r²SCAN on r²SCAN+rVV10 geometries predicts that a surface Zr atom (bonded to 6 O, and to O of the adsorbate; 1.3 Å below the adsorbate-free surface's top heavy atom) beside intact adsorbed SiMe3(OEt) on hydroxylated monoclinic ZrO2(-111), with 4.5 bridging OH per nm² (coverage 0.75 per nm²) (remark: a bond of the surface opens) has a ground-state Bader charge of Zr of 2.67 e and a Bader charge on core-ionised Zr, counting the hole's positive charge of 2.71 e.